At the DFT (r2SCAN) level, an In atom (bonded to 5 O; 3.28 Å from the defect) at interstitial H (charge +1; as a hydroxyl; nearest metals Zn at 2.3 Å, Zn at 2.3 Å, Zn at 2.6 Å, Zn at 2.9 Å and In at 3.0 Å) in amorphous ternary oxide containing indium and zinc in a mole ratio of 1 to 1 (remark: such values missed their lab check, which had only other elements; a learned potential made the glass) shows an indium-115 quadrupolar coupling C_Q of -152 MHz and an electric-field-gradient (EFG) asymmetry η of 0.89.
At the r²SCAN on HSE06 geometries level, S on N's site next to a vacancy of Al in wurtzite AlN (P63mc) (charge 0, spin 1, about Cs symmetry, nucleus: Al with 3 N at 1.86 to 1.87 Å and 1 S at 2.25 Å, 3.83 Å from the atom with the most spin, mean of 2 alike) shows a ²⁷Al quadrupolar coupling constant of 8.78 MHz and a Voronoi spin population of the atom of 0.011 electrons.
At the DFT (r2SCAN) level, an oxygen vacancy next to a substitutional sulfur impurity at the oxygen site in monoclinic HfO2 (#14) (on the O site with 3 Hf neighbours at a mean 2.08 Å and the O site with 3 Hf neighbours at a mean 2.08 Å, net spin 0 μB at charge +2 and 1 μB at charge +1, in a metastable form at charge +1) (remark: it has rearranged away from the named sites) shows a mass-weighted atomic displacement between the relaxed +2 and +1 charge states of 4.10 amu^½ Å and a largest single-atom relaxation between charge states +2 and +1 of 0.29 Å.
According to G0W0@ωB97X-D3(BJ)//ωB97X-D3(BJ), gaseous MnCp(CO)(CNMe) (name: carbonyl(cyclopentadienyl)(methyl isocyanide)manganese) (remark: not checked against measurements; a ground state's spin is unsure) has an electron binding energy of occupied level 19, numbered downward from the highest with degenerate levels taken together of 17.6 eV, an electron binding energy of occupied level 20, numbered downward from the highest with degenerate levels taken together of 17.6 eV, an electron binding energy of occupied level 21, numbered downward from the highest with degenerate levels taken together of 18.8 eV, an electron binding energy of occupied level 22, numbered downward from the highest with degenerate levels taken together of 22.1 eV, an electron binding energy of occupied level 23, numbered downward from the highest with degenerate levels taken together of 25.2 eV and an electron binding energy of occupied level 24, numbered downward from the highest with degenerate levels taken together of 26.6 eV.